PtSi2 in Pnnm, no. 58 by optB88-vdW => DOS near E_F (about ±0.2 eV) 0.330 states/eV per atom
CoPt4Ni in P4/mmm, no. 123, +1.5% uniaxial strain along [100] by GGA-PBEsol => DOS near E_F (about ±0.2 eV) 1.226 states/eV per atom, spin polarization near the Fermi level -44.52 %, largest local spin magnetic moment μ_spin 2.005 μB, total energy per atom referenced to zero strain 3.176 meV/atom, σ (uniaxial, tension positive) 4.635 GPa
La2Rh4NiPdB2 in I4/mmm, no. 139 by HSE => DOS near E_F (about ±0.2 eV) 0.117 states/eV per atom
CaF2-type cobalt disilicide by r²SCAN+rVV10 => DOS near E_F (about ±0.2 eV) 0.323 states/eV per atom, average Fermi velocity 7.879 10⁵ m/s, directionally averaged bare plasma frequency 6.567 eV, mean ρ_0 × λ over crystal directions 9.307 10⁻¹⁶ Ω m² [observed: plasma energy = 5.8 eV (optical)]
MoCuNi2 in Pmm2 by BLYP => DOS near E_F (about ±0.2 eV) 1.013 states/eV per atom, average Fermi velocity 2.764 10⁵ m/s
PtSeTe in C2/m, no. 12 by HSE06+D3(BJ) => DOS near E_F (about ±0.2 eV) 0.268 states/eV per atom
Al4N3As in Pmm2, no. 25 by DFT-LDA => DOS near E_F (about ±0.2 eV) 0.102 states/eV per atom
Ag8CuNi in Cmmm, no. 65 by HISS => DOS near E_F (about ±0.2 eV) 0.224 states/eV per atom
PtPd2Au in P4/mmm, no. 123, on the lattice of PtPd2Cu by r²SCAN+rVV10 => DOS near E_F (about ±0.2 eV) 1.038 states/eV per atom, average Fermi velocity 3.848 10⁵ m/s
ZnVN2 in R-3m, no. 166, on the lattice of MgVN2 by r²SCAN+D3(BJ)-ATM => DOS near E_F (about ±0.2 eV) 0.639 states/eV per atom, average Fermi velocity 2.747 10⁵ m/s
TiRh2Ga in P4/mmm, no. 123 by AM05 => DOS near E_F (about ±0.2 eV) 0.715 states/eV per atom, average Fermi velocity 3.839 10⁵ m/s
Co2ZnSn in Fm-3m, no. 225, +2.4% biaxial strain in the (110) plane by rMGGAC (remark: doubtful: the run may have ended in a false, metastable or unconverged electronic or spin state) => DOS near E_F (about ±0.2 eV) 0.560 states/eV per atom, average Fermi velocity 5.459 10⁵ m/s, spin polarization near the Fermi level -28.88 %, largest local spin magnetic moment μ_spin 1.018 μB
RhB2 in Pmmn, no. 59 by HSE => DOS near E_F (about ±0.2 eV) 0.337 states/eV per atom
WRuAl in I4mm by r²SCAN => DOS near E_F (about ±0.2 eV) 0.442 states/eV per atom, average Fermi velocity 4.943 10⁵ m/s, directionally averaged bare plasma frequency 4.773 eV, in-plane Drude plasma frequency 4.639 eV, c-axis Drude plasma frequency 5.029 eV, mean ρ_0 × λ over crystal directions 12.13 10⁻¹⁶ Ω m²
AuCu I, -2.4% uniaxial strain along [001] by DFT-LDA => DOS near E_F (about ±0.2 eV) 0.292 states/eV per atom
Ag2Zn in I4/mmm, no. 139 by HSE12s => DOS near E_F (about ±0.2 eV) 0.241 states/eV per atom, average Fermi velocity 13.40 10⁵ m/s
rutile molybdenum(IV) oxide by LAK => DOS near E_F (about ±0.2 eV) 0.200 states/eV per atom, spin polarization near the Fermi level 100 %, largest local spin magnetic moment μ_spin 1.912 μB
SrCuSi in P4/nmm by GGA-PBEsol => DOS near E_F (about ±0.2 eV) 0.488 states/eV per atom, directionally averaged bare plasma frequency 4.108 eV, in-plane Drude plasma frequency 4.874 eV, c-axis Drude plasma frequency 1.765 eV, mean ρ_0 × λ over crystal directions 15.92 10⁻¹⁶ Ω m², basal-plane ρλ 11.34 10⁻¹⁶ Ω m²
Sn2C in Fm-3m by TASK => DOS near E_F (about ±0.2 eV) 0.244 states/eV per atom, average Fermi velocity 8.528 10⁵ m/s
SrPtPdZn in R3m, no. 160 by HISS+SOC => DOS near E_F (about ±0.2 eV) 0.245 states/eV per atom, average Fermi velocity 8.747 10⁵ m/s
WMn2Pt in P4/mmm by DFT-LDA => DOS near E_F (about ±0.2 eV) 0.952 states/eV per atom, average Fermi velocity 3.371 10⁵ m/s, spin polarization near the Fermi level -10.73 %, largest local spin magnetic moment μ_spin 0.792 μB
LaAg3Si2 in Cmmm, no. 65, on the lattice of LaAg3Al2 by HISS+SOC => DOS near E_F (about ±0.2 eV) 0.327 states/eV per atom
HfSiC2 in Pmn21 by r²SCAN+SOC => DOS near E_F (about ±0.2 eV) 0.140 states/eV per atom
BaCu4As2 in R-3m by OFR2 => DOS near E_F (about ±0.2 eV) 0.268 states/eV per atom